Within LAK, ordered InP0.5As0.5 (P-4m2) is found to have a volume of 28.2 Å^3/atom. HfTiVN3 (I4mm) ((001) in-plane biaxial strain of -1.2%) was studied in GGA-PBEsol, where its electronic density of states near the Fermi level (within about 0.2 eV) equals 0.472 states/eV per atom, its strain energy equals 7.042 meV/atom and its half-trace of the in-plane stress tensor (compression negative) equals -9.512 GPa. Within LDA, KYSn2O6 (Amm2) (2.5 GPa) is found to have a harmonic mean of the directional hole effective masses of 1.573 m_e. HgBi3 (I4/mmm) was studied in GGA-PBE, where its E_f equals 0.11 eV atom⁻¹. A sheet of GeS was studied in TPSS, where its computed E_gap equals 1.39 eV. Na3V6N11 (P4bm) ((100) in-plane biaxial strain of +2.4%) was studied in r²SCAN, where its average electron effective mass equals 1.73 m_e. InGaAl2N4 (P3m1) was studied in GGA-PBE (remark: doubtful), where its orientationally averaged electronic relative permittivity εr,∞ equals 5.826 and its n∞ (orientational average) equals 2.414. Within GGA-PBE, Cr4Pt2B (Fd-3m) is found to have a maximum local spin moment of 2.150 Bohr magnetons.